formula & symmetry & method & remark & ΔHf [eV atom⁻¹] \\
\hline
SnPb3SSe3 & R3m & PET-OMat-S (machine-learned potential) & - & -0.53 \\
tetragonal Ba2Zn2As2O & I4/mmm, #139 & HSE06 hybrid DFT & - & -1.04 \\
tetragonal AlSc2Zr & P4/mmm, #123 & SOGGA & - & -0.24 \\
cubic Ti6PdCd & Pm-3, #200 & rVV10 & - & -0.12 \\
ScV3O4Cl4 & Fmm2 & MS1 & doubtful: it includes the strain energy of another functional's geometry & -2.40 \\
In3GaP3Bi & Cm & DFT (PBEsol) & - & -0.09 \\
rhombohedral Sc6TaO12 & R-3, #148 & optB88-vdW & doubtful: it includes the strain energy of another functional's geometry & -3.64 \\
Hf2CuSn & P4/mmm & r2SCAN meta-GGA & - & -0.19 \\
tetragonal ZnAl4Si & I4_1/amd, #141 & mBEEF & doubtful: it includes the strain energy of another functional's geometry & 0.14 \\
trigonal Mo3STe5 & P3m1, #156 & PET-OMAD-S (machine-learned potential) & doubtful: it includes the strain energy of another functional's geometry & -0.17 \\
orthorhombic TiMoAgAl & Pmmm, #47 & DFT (PBEsol) & - & -0.16 \\
rhombohedral Ca2PdAl3 & R-3m, #166 & r2SCAN meta-GGA & - & -0.57 \\
Zr2TaNbGe2 & Immm & DFT-LDA & - & -0.74 \\
CaCu2Ge2 & I4/mmm & r2SCAN meta-GGA & - & -0.41 \\
tetragonal CuZn2AlS4 & I-4, #82 & HSE06 hybrid DFT & - & -0.98 \\
monoclinic In6TeS5 & Cm, #8 & PBEsol+D3(BJ) & - & -0.56 \\
tetragonal HfNbSn & I4mm, #107 & PET-OMat-S (machine-learned potential) & - & -0.23 \\
monoclinic Pd2CuZn & C2/m, #12 & RPA@PBEsol & doubtful: it includes the strain energy of another functional's geometry & -0.31 \\
tetragonal Y2RuZn2 & I4/mmm, #139 & optB88-vdW & doubtful: it includes the strain energy of another functional's geometry & -0.37 \\
monoclinic WAlO4 & C2/m, #12 & DFT (PBEsol) & - & -2.56 \\
KHg2BSe2S2 & Pmn21 & PBEsol+D3(BJ) & doubtful: it includes the strain energy of another functional's geometry & -0.45 \\
NaInTe2 & P-4m2 & DFT (PBEsol) & - & -0.49 \\
orthorhombic La2TaNb3Co4 & C222, #21 & optB86b-vdW & doubtful: it includes the strain energy of another functional's geometry & -0.07 \\
tetragonal ZnMnP & P4/nmm, #129 & r²SCAN+rVV10 & doubtful: it includes the strain energy of another functional's geometry & -0.32 \\